Simulation summary

## bare ruthenium(0001), H2 adsorbed on a full inhibitor layer of butanal (bound by butanal → C4H7O* + ½ H2; 3.8 per nm²), slab cell with a surface area of 1.57 nm²
r2SCAN+rVV10 results
remark: this method missed its lab check on layers' densities and losses; includes a rearrangement of the surface; the adsorbed molecule has a nearly broken bond
adsorption energy of the intact molecule, negative when bound: -0.37 eV

## a-SiO2 with a surface OH coverage of 4.1 per nm², dichlorobis(cyclopentadienyl)hafnium adsorbed on a full inhibitor layer of acetic acid (bound by AcOH + OH* → C2H3O2* + H2O; 3.4 per nm²), less one molecule per cell,, slab cell with a surface area of 1.45 nm²
ωB97M-V//r2SCAN+rVV10 results
remark: not checked against measurements; one patch of a glass that a learned potential made; the slab has a lower form
adsorption energy of the intact molecule, negative when bound: -1.07 eV

## bare tungsten(110), WCl5 adsorbed on a full inhibitor layer of (dimethylamino)trimethylsilane (bound by SiMe3(NMe2) → SiC5H14N* + ½ H2; 2.0 per nm²), less one molecule per cell,, slab cell with a surface area of 1.48 nm²
rev-vdW-DF2//r2SCAN+rVV10 results
remark: not checked against measurements
adsorption energy of the intact molecule, negative when bound: -6.24 eV

## amorphous Si3N4, surface groups: 4.3 NH2/nm² + 4.3 NH/nm², tricarbonyl(trimethylenemethane)ruthenium adsorbed on a full inhibitor layer of 2,2,6,6-tetramethyl-3,5-heptanedione (enol) (bound by Hthd + NH2* → C11H19O2* + NH3; 1.7 per nm²), slab cell with a surface area of 1.16 nm²
r2SCAN+rVV10 results
remark: not checked against measurements; one patch of a glass that a learned potential made; the slab has a lower form
adsorption energy of the intact molecule, negative when bound: -0.52 eV